crystal  system  theory  remark  result
Si(100)-(2×1), with one H on each dimer atom  reaction Si-H* + SiH3(NiPr2) → Si-SiH3* + HNiPr2 (ligand exchange on a hydrogen-ended surface), 1.18 nm² cell  r2SCAN+rVV10  -  zero-point correction to E_a from the adsorbed state 0.09 eV; zero-point correction to E_TS, with the separated reactants as the zero of energy 0.10 eV; zero-point vibrational energy (ZPVE) correction to the adsorption energy of the reactant before it reacts 0.01 eV; ZPE correction to the reaction energy, separated reactants → separated products 0.07 eV
Si0.5Ge0.5(100) 2×1 with a single H bonded to each dimer atom  etch step (*Ge)2(*SiH)GeH + HF(g) → (*Ge)(*SiH)GeHF + *GeH (HF breaking the Ge-Ge back bond), cell area 1.22 nm²  r2SCAN+rVV10  one random arrangement of the alloy  zero-point vibrational energy correction to the barrier from the adsorbed state -0.09 eV; ZPE(TS) − ZPE(separated reactants) -0.05 eV; ΔZPE_ads (before reaction) 0.04 eV; zero-point energy correction to the reaction energy, from separated reactants to product 0.01 eV
α-cristobalite SiO2(101) with 4.9 single silanols per nm²  reaction O-HfBr3* + H2S → O-HfBr2(SH)* + HBr (co-reactant's ligand exchange; following O-H* + HfBr4 → O-HfBr3* + HBr; the grafted Hf is bonded to one O and one OH of the surface), 1.63 nm² cell  r2SCAN+rVV10  -  zero-point correction to E_a from the adsorbed state -0.09 eV; zero-point correction to E_TS, with the separated reactants as the zero of energy 0.00 eV; zero-point vibrational energy (ZPVE) correction to the adsorption energy of the reactant before it reacts 0.09 eV; ZPE correction to the reaction energy, separated reactants → separated products -0.02 eV